First-principles data

ωB97X-D3(BJ) gives the ligand-exchange pathway from HfF$_4$ + SiCl(CH$_3$)$_3$ to HfClF$_3$ + SiF(CH$_3$)$_3$ in the gas phase a length of the new hafnium–chlorine bond in the first reaction product of 2.34 Å, a Mayer bond index for the Hf-Cl bond formed in the first product of 1.08, a Hirshfeld charge of Hf in the first product of 0.96 e, a Si-F distance (new bond, second product) of 1.62 Å, a Mayer bond order between the newly bonded Si and F atoms in the second product of 1.07 and a Hirshfeld charge at the Si center of the second product of 0.45 e.